DFT results

Tl2CO (P3m1), (11-20) surface, 7.7 Å film; DFT (PBE); mean nearest-neighbour distance: 2.247 Å; distance between the top and bottom atomic planes of the slab: 6.515 Å; closest atom–atom distance: 2.222 Å
TiAs (titanium arsenide) (P6₃/mmc, hexagonal), (112̄0) slab, 5.5 Å film; DFT (PBE); mean nearest-neighbour distance: 2.467 Å; distance between the top and bottom atomic planes of the slab: 4.073 Å; closest atom–atom distance: 2.425 Å
GeTe, (112̄0)-oriented film, about 13 Å thick, with Cd for the outermost Ge; DFT (PBE); mean nearest-neighbour distance: 2.801 Å; thickness t measured between outermost atomic centres: 11.39 Å; nearest-neighbour separation between a substitutional atom and the host film: 2.795 Å
PtNiSi₂ (platinum nickel silicide) (Pmc2₁, orthorhombic), (0 1 0) slab, 11.7 Å film; DFT (PBE); mean nearest-neighbour distance: 2.336 Å; distance between the top and bottom atomic planes of the slab: 10.43 Å; closest atom–atom distance: 2.286 Å
HgMgSeTe(112̄0) (R3m, rhombohedral), 11.2 Å film; DFT (PBE); mean nearest-neighbour distance: 2.669 Å; distance between the top and bottom atomic planes of the slab: 9.863 Å; closest atom–atom distance: 2.550 Å
V₂MnFe intermetallic (P4/mmm, tetragonal), (1 1 0) slab, 6.0 Å film; DFT (PBEsol); mean nearest-neighbour distance: 2.395 Å; distance between the top and bottom atomic planes of the slab: 4.093 Å; closest atom–atom distance: 2.331 Å
Cu₂InScO₄ (copper indium scandium oxide) (P3̄m1, trigonal), (112̄0) slab, 8.3 Å film; DFT (PBE); mean nearest-neighbour distance: 1.906 Å; distance between the top and bottom atomic planes of the slab: 6.762 Å; closest atom–atom distance: 1.832 Å
chalcopyrite CuGaSe2 (I-42d), (110) surface, 8.1 Å film; DFT (PBE); mean nearest-neighbour distance: 2.389 Å; distance between the top and bottom atomic planes of the slab: 6.721 Å; closest atom–atom distance: 2.339 Å
CoRhAl₂ intermetallic (P4/mmm, tetragonal), (1 1 0) slab, 8.3 Å film; DFT (PBE); mean nearest-neighbour distance: 2.477 Å; distance between the top and bottom atomic planes of the slab: 6.341 Å; closest atom–atom distance: 2.402 Å
fluorite-type PtIn₂(1 1 1), 7.5 Å film; DFT (PBE); mean nearest-neighbour distance: 2.790 Å; distance between the top and bottom atomic planes of the slab: 5.523 Å; closest atom–atom distance: 2.789 Å
Al(0 0 1) (Fm3̄m, cubic), 22.1 Å film; DFT (r2SCAN); mean nearest-neighbour distance: 2.815 Å; distance between the top and bottom atomic planes of the slab: 19.92 Å; closest atom–atom distance: 2.805 Å
Mg₃Ru₂ intermetallic (P4₁32, cubic), (0 0 1) slab, 3.5 Å film; DFT (PBE); mean nearest-neighbour distance: 2.628 Å; distance between the top and bottom atomic planes of the slab: 2.831 Å; closest atom–atom distance: 2.354 Å
In₃Ga₂P₂As₃(112̄0) (R3m, rhombohedral), 4.2 Å film; DFT (PBE); mean nearest-neighbour distance: 2.453 Å; distance between the top and bottom atomic planes of the slab: 2.917 Å; closest atom–atom distance: 2.317 Å
Y₂In intermetallic (P6₃/mmc, hexagonal), (101̄0) slab, 18.5 Å film; DFT (PBEsol); mean nearest-neighbour distance: 3.118 Å; distance between the top and bottom atomic planes of the slab: 16.86 Å; closest atom–atom distance: 2.969 Å
delafossite InCuO₂(101̄0) (R3̄m, rhombohedral), 3.9 Å film; DFT (PBE); mean nearest-neighbour distance: 1.880 Å; distance between the top and bottom atomic planes of the slab: 3.135 Å; closest atom–atom distance: 1.744 Å
InP (indium phosphide), (110)-oriented film, about 8 Å thick, with As for the outermost P; DFT (PBEsol); mean nearest-neighbour distance: 2.539 Å; thickness t measured between outermost atomic centres: 7.019 Å; nearest-neighbour separation between a substitutional atom and the host film: 2.590 Å
LaAsTe(0 1 0) (Pnma, orthorhombic), 6.2 Å film; DFT (r2SCAN); mean nearest-neighbour distance: 2.906 Å; distance between the top and bottom atomic planes of the slab: 4.357 Å; closest atom–atom distance: 2.506 Å
CdZrCSe(112̄0) (P3m1, trigonal), 4.0 Å film; DFT (PBE); mean nearest-neighbour distance: 2.151 Å; distance between the top and bottom atomic planes of the slab: 2.214 Å; closest atom–atom distance: 1.919 Å
α-PbO2-type GeO₂(1 0 0), 6.6 Å film; DFT (PBE); mean nearest-neighbour distance: 1.842 Å; distance between the top and bottom atomic planes of the slab: 6.378 Å; closest atom–atom distance: 1.783 Å
GaAlSe₃ (gallium aluminum selenide) (Cm, monoclinic), (0 1 0) slab, 3.8 Å film; DFT (PBEsol); mean nearest-neighbour distance: 2.362 Å; distance between the top and bottom atomic planes of the slab: 3.700 Å; closest atom–atom distance: 2.323 Å
Ca₃Hg₂ intermetallic, (100)-oriented film, about 8 Å thick, with Ag for the outermost Hg; DFT (PBEsol); mean nearest-neighbour distance: 3.001 Å; thickness t measured between outermost atomic centres: 6.650 Å; nearest-neighbour separation between a substitutional atom and the host film: 2.918 Å
Ru₂Al₃ intermetallic, (001)-oriented film, about 7 Å thick, with Cu for the outermost Al; DFT (PBE); mean nearest-neighbour distance: 2.595 Å; thickness t measured between outermost atomic centres: 5.536 Å; nearest-neighbour separation between a substitutional atom and the host film: 2.598 Å
PtNi3Al4 (Cmmm), (100) surface, 8.7 Å film; DFT (PBEsol); mean nearest-neighbour distance: 2.463 Å; distance between the top and bottom atomic planes of the slab: 8.397 Å; closest atom–atom distance: 2.414 Å
Ti₂ZrCN₂(1 1 0) (I4mm, tetragonal), 8.7 Å film; DFT (r2SCAN); mean nearest-neighbour distance: 2.079 Å; distance between the top and bottom atomic planes of the slab: 6.701 Å; closest atom–atom distance: 1.973 Å